Computed values

| formula | space group | system | theory | remark | ionization energy [eV] | observed |
|---|---|---|---|---|---|---|
| In2GaSe3 | - | 2D sheet | HSE06 | - | 6.13 | - |
| akimotoite (MgSiO3) | - | (0001) slab, film thickness 9.1 Å | RPBE+D3 | - | 4.74 | - |
| TeO3 | #62 | (100) slab, film thickness 7.9 Å | PBE | - | 8.89 | - |
| wurtzite BP | #186 | (10-10) slab, film thickness 11.1 Å | PBE | - | 5.03 | - |
| In2SeS | - | sheet | PBEsol | doubtful | 6.14 | - |
| GaAlAsSb | #156 | (11-20) slab, film thickness 4.2 Å | LAK | - | 5.51 | - |
| chalcopyrite CuInS2 | I-42d | (110) surface, 7.8 Å film | PBEsol | - | 5.14 | CuInS2 (I-42d): ionisation energy = 5.05 eV |
| NaLaTe2 | #166 | (10-10) slab, film thickness 6.6 Å | HSE06@PBE | - | 4.67 | - |